hexagonal In$_{6}$Au$_{4}$Ba (#187), neutral Au$_{\mathrm{In}}$ defect (11-fold site), 33-atom supercell, referenced to the pure elements by r2SCAN meta-GGA (remark: doubtful) → defect formation energy 0.1 eV
tetragonal Al$_{5}$FeMn$_{4}$ (#123) by HSE06 hybrid DFT → density of states within about 0.2 eV of the Fermi level 0.396 states/eV per atom, spin polarisation near the Fermi level -33.61 %, largest spin moment on one atom 3.529 μB
tetragonal AuPd$_{2}$Ca$_{3}$ (110) surface (#123), d$_{slab}$ = 9.9 Å by r2SCAN meta-GGA → work function 2.9 eV
tetragonal Pt$_{3}$Co (110) surface (#123), d$_{slab}$ = 7.7 Å by DFT-LDA (remark: doubtful: it includes the strain energy of another functional's geometry) → surface energy 2.8 J/m2
monoclinic Mn$_{3}$LiNaTe$_{4}$ (#8) by HSE06 hybrid DFT → largest spin moment on one atom 4.496 μB
hexagonal In$_{3}$Rh$_{2}$Sc$_{3}$ (10$\bar{1}$0) surface (#189), d$_{slab}$ = 12.8 Å by DFT (PBEsol) → work function 3.5 eV
cubic rubidium magnesium chloride, neutral Mg$_{\mathrm{i}}$ defect, supercell of 40 atoms by DFT-LDA → calculated widest gap near the Fermi level 3.251 eV, calculated gap between filled and empty levels 0.120 eV
tetragonal NbEuNaKO$_{5}$ (100) surface (#129), d$_{slab}$ = 11.3 Å by DFT (PBEsol) → largest spin moment on one atom 6.090 μB